RbI(100)/ZnP2(001) by r2SCAN+rVV10 => work of separation 0.432 J/m², shortest distance across 2.98 Å, interface dipole -1.89 eV
Se(10-10) with a ZnTe(111)B overlayer by r2SCAN+rVV10 with HSE06 band edges => valence offset (film less substrate) 0.862 eV, conduction offset (film less substrate) 1.32 eV
Fm-3m LiBr(110) on F-43m GaP(110), fit 2 by r2SCAN+rVV10 with HSE06 band edges => valence offset (film less substrate) -2.41 eV, conduction offset (film less substrate) 1.51 eV
ScAl7O12 (space group R-3) by r²SCAN => formation energy -3.34 eV per atom
SnSe(100) [Pnma]/Ge(111) by r2SCAN+rVV10 => work of separation 0.849 J/m², shortest distance across 2.47 Å, interface dipole -0.965 eV
Cd0.6875Zn0.3125Se/Cd0.375Mg0.625S0.4375Se0.5625 heterojunction grown on InP(001) by HSE06 with spin–orbit coupling => electron barrier from the first layer into the second 0.567 eV, hole barrier from the first layer into the second 0.720 eV, calculated first layer's gap 1.56 eV, calculated second layer's gap 2.84 eV
cubic CdS(111)A with a Li2S(111) overlayer, coincidence cell 2 by r2SCAN+rVV10 with HSE06 band edges => valence offset (film less substrate) -0.835 eV, conduction offset (film less substrate) 1.38 eV
P63mc AlN(0001)B on F-43m SiC(111)A, fit 2 by r2SCAN+rVV10 with HSE06 band edges => valence offset (film less substrate) -2.38 eV, conduction offset (film less substrate) 1.04 eV [expt.: the interface of AlN with SiC: valence band offset = 1.4 eV (in size, (0001) face); the interface of SiC with AlN: conduction band offset = 1.7 eV (AlN's edge is the higher, SiC is the 4H polytype)]
PrIr4Ga (space group P6/mmm), partner: Cu(111) by r2SCAN+rVV10 => work of adhesion to Cu(111) by r2SCAN+rVV10 4.09 J/m²
CaGaGeN3 (space group Cc) by r²SCAN => volume 12.9 Å³ per atom
Cr3Si/ZnS(001) by r²SCAN => interface energy 1.86 J/m²
Zr3BeB5 (space group P-62m) by r²SCAN => formation energy -0.94 eV per atom
HgF2(111)/WSe2(0001) by r2SCAN+rVV10 => work of separation 0.410 J/m², shortest distance across 2.96 Å, interface dipole 1.43 eV
Pbcn CaB2O4(001) on F-43m InP(110) by r2SCAN+rVV10 with HSE06 band edges => valence offset (film less substrate) -2.50 eV, conduction offset (film less substrate) 3.34 eV
CrB-type HfAl (space group Cmcm), partner: sapphire(0001) by r2SCAN+rVV10 => work of adhesion to sapphire(0001) by r2SCAN+rVV10 1.64 J/m²
WSe2(0001) with a ThS2(001) overlayer by r2SCAN+rVV10 with HSE06 band edges => valence offset (film less substrate) -0.0716 eV, conduction offset (film less substrate) 0.161 eV